DFT results

Crystal & Space group & Method & Remark & Mixing energy relative to LiSnNO and LiGeNO in the Pca21 structure [meV/atom] \\
\hline
Ge3Li4N4O4Sn & No. 1 & PBE+D3 & doubtful: it includes the strain energy of another functional's geometry & 6.661 \\